Simulation summary

Crystal	Symmetry	Case	Functional	Remark	Result
bixbyite Dy2O3	-	Sn on Dy's site, on the 8a site with 6 O neighbours at a mean 2.28 Å, with the pure elements as reservoirs	rev-vdW-DF2 with HSE06 band edges	the guest's 4f shell is frozen; not checked against measurements	ΔH_f (E_F = E_VBM + E_g/2) 4.75 eV; preferred defect charge q with the electron chemical potential at mid-gap 1 e
CN* → C* + N* on Al/Ni-terminated NiAl(110)	-	-	r2SCAN+rVV10//rev-vdW-DF2	not checked against measurements	ΔE_r (each adsorbed species calculated separately) 0.13 eV
Cu	Fm-3m	Fe substitutional (FeCu)	PBEsol on r2SCAN geometries	not checked against measurements	Fe defect formation energy (reference: elemental bulk Fe) 0.87 eV
yttrium–tin neutral-atom pair in isolation	-	sign convention: + for a positive Sn end, state: lowest found	scalar-relativistic r2SCAN	-	μ(R = 2.2 Å) -4.12 D; μ(R = 2.4 Å) -3.29 D; μ(R = 2.6 Å) -3.79 D
gas-phase reaction VCp2 → VCp + Cp	-	-	a collision-limit estimate on r2SCAN-D4//PBE0-D3(BJ)	not checked against measurements	common logarithm of an upper bound on the high-pressure-limit rate constant in s⁻¹ at 200 °C -33.1; common logarithm of an upper bound on the high-pressure-limit rate constant in s⁻¹ at 300 °C -23.7; common logarithm of an upper bound on the high-pressure-limit rate constant in s⁻¹ at 400 °C -17.2
CoCl2(10-14)	-	reaction Co* + 2 Cl* + C2H6(g) → Co vacancy + CoCl(C2H5)(g) + HCl(g) at a top Co atom (originally bonded to 5 Cl), 1.49 nm² cell	ωB97M-V//r2SCAN+rVV10	r2SCAN+rVV10 missed its lab check on which materials etch; another spin state is close in energy	ΔE_overall per atom removed 5.13 eV
cyclo[C(C(C)(CH2))CH(O)CHC(C)CHCH](ads) on Ru(0001)	-	-	rev-vdW-DF2	this method missed its lab check	formation energy E_f with respect to gaseous CH4, H2O and H2 9.67 eV
ZrCl4 on hydroxylated β-phase Ga2O3(010), 5.8 terminal and 5.8 bridging OH per nm²	-	coverage 0.73 per nm², reacted: split into ZrCl3 (on Ga and O) and Cl (on Ga), 1 Zr-Cl bond opened	ωB97M-V//r2SCAN+rVV10	not checked against measurements; other products may be lower	reactive chemisorption energy, gas-phase reference (negative = exothermic) -2.68 eV
amorphous phase of In-Ga-Zn-O with 1:1:2 cation stoichiometry	-	O atom (bonded to 1 In and 3 Zn; 2.63 Å from the defect) at an O vacancy holding one H (charge -1; as H on metal; the missing O was bonded to 2 In and 2 Zn; nearest metals Zn at 1.6 Å, In at 1.9 Å, Zn at 2.3 Å, In at 2.8 Å and Zn at 3.5 Å)	r2SCAN	such values missed their lab check; a learned potential made the glass; metals trap two of the electrons, and in HSE06 such forms are almost never as stable as charge +1	¹⁷O QCC (C_Q) -1.97 MHz; asymmetry η_Q of the quadrupole coupling tensor 0.56
zinc blende ZnO	-	unstrained	HSE06 on r2SCAN+rVV10 geometries	not checked against measurements	E_VBM − E_VBM(wurtzite), aligned at the anions 0.02 eV; conduction band edge position relative to the wurtzite conduction band edge, aligned at the anions -0.11 eV
bare molybdenum(110)	-	(1-ethyl-1,4-cyclohexadiene)(ethylbenzene)ruthenium adsorbed, A = 1.12 nm² per cell	rev-vdW-DF2//r2SCAN+rVV10	this method missed its lab check on desorption; crowded by its periodic images; the adsorbed molecule has a nearly broken bond	energy change on adsorption of the intact molecule (negative if bound) -4.08 eV
parallel bilayer of SnS2 on H-MoTe2 sliding from AbA BcA to AbA CaB stacking	-	stacking notation starts at the bottom, capitals mark anions, common in-plane lattice imposed on the layers	LDA	not checked against measurements	lattice constant a 3.534 angstrom
P21/c-phase ZrO2 with 6.25% of cation sites Gd, 3.12% of cation sites Ge and 1.56% of O sites vacant to compensate charge	-	unstressed, disorder represented by a single Zr29Gd2GeO63 quasirandom cell	r2SCAN+rVV10	not checked against measurements	short lattice constant of the pseudocubic cell 5.165 angstrom; intermediate pseudocubic lattice constant 5.236 angstrom; longest edge of the pseudocubic cell 5.318 angstrom
α-cristobalite SiO2(101) with 4.9 single silanols per nm²	-	C atom (in a molecule with no bond to the surface; bonded to 2 H and 2 C; one of 2 alike) of intact adsorbed trimethyl(pyrrolidino)silane, coverage 0.61 per nm²	HSE06 ΔSCF on r2SCAN+rVV10 geometries	not checked against measurements	core-level C 1s binding-energy shift (relative to C bonded to 2 H and 2 C in gaseous SiMe3(NC4H8)) -0.04 eV
zinc-blende InAs	F-43m	Au at the In position (AuIn), using elemental reference phases for the atomic chemical potentials	HSE06	not checked against measurements	ΔH_f (E_F = E_VBM + E_g/2) 2.17 eV; preferred defect charge q with the electron chemical potential at mid-gap 0.00 e; energy of formation for net charge 0 with the electron chemical potential at the VBM 2.17 eV; energy of formation for net charge -1 with the electron chemical potential at the VBM 2.55 eV
the gas-phase dissociative ionization e⁻ + PtH → Pt + H⁺ + 2 e⁻	-	-	PBE0-D3(BJ)//ωB97X-D3(BJ)	not checked against measurements; a ground state's spin is unsure	E_th (thermochemical, 0 K) 17.02 eV
gaseous SnO2	-	name: tin dioxide	ωB97X-D3(BJ)	-	zero-point vibrational energy 0.131 eV
a-Al2O3 with an OH site density of 7.2 sites/nm²	-	reaction O-H* + Zr(NMe2)4 → O-Zr(NMe2)3* + HNMe2 (Zr(NMe2)4 = tetrakis(dimethylamido)zirconium), A = 1.11 nm² per cell	rev-vdW-DF2//r2SCAN+rVV10	r2SCAN+rVV10 missed its lab check on barriers; crowded by its periodic images; includes a surface proton's move; one patch of a glass that a learned potential made; the slab has a lower form	barrier height measured from the adsorbed state 0.16 eV
H interstitial near the Si(001) interface with Si3N4	-	depth 8.5 Å in Si (interface 1), bonded to 2 Si in charge state +1 and to 1 Si in charge state -1	r2SCAN	one site in one model; the same calculation in HSE06 missed its lab check	trap energy E_T − E_V for the +1/-1 transition, referenced to the Si valence band 0.62 eV
gaseous WEt5	-	-	PBE0-D3(BJ)	-	total dipole moment 1.43 D; energy of the highest-lying occupied molecular orbital -4.95 eV; theoretical ΔE_HOMO-LUMO 3.78 eV; zero-point vibrational energy 847.6 kJ mol⁻¹; standard molar entropy at 298 K 580 J/(mol K); strongest IR band position (harmonic) 3031 cm⁻¹
aqueous [Ag(NH3)2]⁺	-	linear, singlet	B3LYP-D4/C-PCM with no outer waters	-	r(Ag–NH₃) 2.134 angstrom
initially unpassivated InP(110) with chlorine adsorbed to an areal density of 16.3 atoms/nm²	-	surface area of 1.47 nm² per cell	r2SCAN+rVV10	a rebuilt layer, which a real surface needn't reach	number of severed backbonds in the slab cell 16
gas-phase ion-pair formation e⁻ + GeF4(py) → GeF3(py)⁺ + F⁻ + e⁻	-	py: pyridine	r2SCAN-D4//ωB97X-D3(BJ)	not checked against measurements	E_th (thermochemical, 0 K) 8.19 eV
c-Si	-	Hf interstitial (Hf_i), charge +1, spin 3/2, about Td symmetry, nucleus: Si with 4 Si at 2.35 to 2.36 Å, 6.1 Å from the atom with the most spin, mean of 24 alike	PBEsol on HSE06 geometries	-	N↑ − N↓ in the atom's Voronoi cell 0.014 electrons
amorphous In-Ga-Zn oxide (In:Ga:Zn = 2:1:3)	-	Zn atom (bonded to 4 O and 1 H; to 5 O without the defect; 2.01 Å from the defect) at an O vacancy holding one H (charge +1; as H on metal; the missing O was bonded to 1 In, 2 Ga and 1 Zn; nearest metals Ga at 1.8 Å, Zn at 2.0 Å, Ga at 2.3 Å, In at 2.6 Å and In at 3.3 Å)	LAK on r2SCAN geometries	such values missed their lab check; a learned potential made the glass	⁶⁷Zn C_Q 16.6 MHz
the gas-phase ion-pair formation e⁻ + RuCpH(CO) → RuH(CO)⁺ + Cp⁻ + e⁻	-	-	r2SCAN-D4//ωB97X-D3(BJ)	not checked against measurements	E_th (thermochemical, 0 K) 10.12 eV
amorphous phase of In-Ga-Zn-O with 3:1:1 cation stoichiometry	-	Ga atom (neighbours O at 1.86, 1.87, 1.88 and 1.89 Å; nearest metal Ga at 2.98 Å; 3.97 Å from the defect) at an O vacancy holding one H (charge 0; as H on metal; the missing O was bonded to 2 In, 1 Ga and 1 Zn; nearest metals In at 2.0 Å, In at 2.1 Å, In at 2.5 Å, Zn at 2.6 Å and Ga at 3.2 Å)	r2SCAN	a learned potential made the glass; this form is never the stable one in HSE06	atomic s spin population ρ_s in the PAW sphere 0.003 electrons; p spin population ρ_p inside the atom's PAW sphere 0.004 electrons; d component of the site-projected spin magnetisation (PAW sphere) 0.002 electrons
TaN	Fm-3m	under (110)[1-10] shear, all other stress components relaxed	r2SCAN	in r2SCAN the structure is unstable, or nearly so, even before it's strained	relative volume change at 1.4% shear strain 0.0 %; relative volume change at 3.5% shear strain 0.2 %; relative volume change at 7% shear strain 0.9 %; relative volume change at 10.5% shear strain 1.9 %; relative volume change at 12.2% shear strain 2.6 %; relative volume change at 13% shear strain 2.9 %
amorphous InGaZnO4 surface bearing 6.9 OH groups per nm²	-	reaction O-W(NtBu)2(NMe2)* + H2O → O-W(NtBu)2(OH)* + HNMe2 (co-reactant's ligand exchange; following O-H* + W(NtBu)2(NMe2)2 → O-W(NtBu)2(NMe2)* + HNMe2; the grafted W is bonded to one O and one OH of the surface), A = 1.16 nm² per surface cell	transition-state theory on HSE06-D3(BJ)//r2SCAN+rVV10	r2SCAN+rVV10 missed its lab check on barriers; a higher saddle may lie on the way; one patch of a glass that a learned potential made	log10 of the rate constant in s⁻¹ from the adsorbed state at 400 °C 2.7
ligand exchange between Co(CH2CHCH2)(CO)3 and SiH3N(CH3)2 to give Co(N(CH3)2)(CO)3 and SiH3CH2CHCH2 in the gas phase	-	-	PBE0-D3(BJ)//ωB97X-D3(BJ)	not checked against measurements; a ground state's spin is unsure	enthalpy of reaction at 298 K 100.6 kJ mol⁻¹
gas-phase reaction Ru(C2H5)Cp(CO)2 + Si(NH2)4 → Ru(NHSi(NH2)3)(C2H5)(CO)2 + CpH	-	second reactant: a molecular model of an amino group; surface modeled: silicon nitride	PW6B95-D3(BJ)//ωB97X-D3(BJ) (ωB97X-V for some structures)	not checked against measurements; the new group bends back onto the metal, which a surface may not allow	enthalpy of reaction at 298 K 112.8 kJ mol⁻¹
PF3 on I-precovered Rh(111) (4.0 I/nm²)	-	in-plane cell area 1.01 nm²	rev-vdW-DF2	-	shortest P–Rh bond length between adsorbate and surface 2.13 angstrom; r(F–P) within the adsorbate 1.59 angstrom